| Crystal | Symmetry | Theory | Remark | Formation energy [eV/atom] |
|---|---|---|---|---|
| intermetallic Nb4CuGa | I422 | MS2 | doubtful: it includes the strain energy of another functional's geometry | -0.14 |
| MgAl2Se4 (magnesium aluminum selenide) | P-42m | LDA | doubtful: it includes the strain energy of another functional's geometry | -0.94 |
| AuSnAs (gold tin arsenide) | R3m | r2SCAN | - | -0.02 |
| intermetallic Na2BaSrBi2 | P-4m2 | r2SCAN+D3(BJ) | - | -0.87 |
| BeCd5Se2Te4 | P3m1 | AM05 | doubtful: it includes the strain energy of another functional's geometry | -0.40 |
| intermetallic NbRuIrCo | Pmmm | SCAN | doubtful: it includes the strain energy of another functional's geometry | -0.37 |
| SrSbO2Cl | Cmcm | r2SCAN+D3(BJ)-ATM | - | -2.37 |
| intermetallic Sr2Rh3Zn | R-3m | PET-MAD-S 1.6 (machine-learned potential) | - | -0.38 |
| Ca4SnP | P4/mmm | MS1 | - | -0.76 |
| AgInSeTe | I2_12_12_1 | PET-OMat-S (machine-learned potential) | - | -0.35 |
| intermetallic Cd4Pt2InAl | P-6m2 | SG4 | - | -0.33 |
| Hf3ZrMo2N6 (hafnium zirconium molybdenum nitride) | P-6m2 | LDA | doubtful: it includes the strain energy of another functional's geometry | -1.76 |
| Pb2Hg2S3Se | R-3m | HSE06 | - | -0.29 |
| intermetallic WNi3Mg2 | P4/mmm | HSE06 | - | 0.00 |
| Ag2Al2S2TeSe | P1 | PBEsol | - | -0.58 |
| K3VO8 | I-42m | r2SCAN | - | -1.43 |
| CsKNa2Te2 (cesium potassium sodium telluride) | P4mm | PBEsol+D3(BJ) | doubtful: it includes the strain energy of another functional's geometry | -0.99 |
| Al2NP | R3m | r2SCAN+D3(BJ) | - | -0.84 |
| Ti2Si3 (titanium silicide) | Fdd2 | rSCAN | doubtful: it includes the strain energy of another functional's geometry | -0.50 |
| intermetallic CaIn4Zn2 | I4/mmm | PBEsol | - | -0.14 |
| MgZn3S2Se2 | R3m | LDA | - | -0.90 |
| CuAgB2S2Se2 | C2 | r2SCAN+D4 | - | -0.28 |
| Nb3Se2 (niobium selenide) | R-3m | PBEsol | - | -0.25 |
| Hf2ZrS4Se2 | Cm | LDA | - | -1.58 |